| crystal | space group | case | theory | remark | result |
|---|---|---|---|---|---|
| HgZn2CdS4 | Pm, monoclinic | - | WC | - | volume 21.8 Å³/atom |
| WMn2Si (110) | Fm-3m, cubic | film 10.1 angstroms in thickness | DFT (PBEsol) | - | net magnetic moment 0.23 μB/atom |
| Zn2GaPN4 | I-4, tetragonal | - | PET-MAD-S 1.6 (machine-learned potential) | - | bulk modulus 189 GPa |
| NiCu | - | thin (001)-oriented layer, ~8 Å thick ({10-11} of the parent hexagonal lattice) | DFT (PBEsol) | - | net magnetic moment 0.12 μB/atom |
| CaCuAs | P-6m2 | neutral O interstitial, 24-atom cell | r2SCAN+D3(BJ) | - | density of states within about 0.4 eV of the Fermi level 0.227 states/eV per atom |
| Sb2SeTe2 | P2/m, monoclinic | 2D sheet, thickness of 2 layers | DFT-LDA | - | electron affinity 4.83 eV |
| orthorhombic nickel germanide | Pnma, orthorhombic | - | DFT (PBEsol) | - | density of states within about 0.4 eV of the Fermi level 0.312 states/eV per atom |
| FePt3Ga (001) | C2/c, monoclinic | film 8.7 angstroms in thickness | HISS | doubtful: the cells may be in different spin or electronic states, so their differences needn't come from the stated change | largest spin moment on one atom 3.593 μB |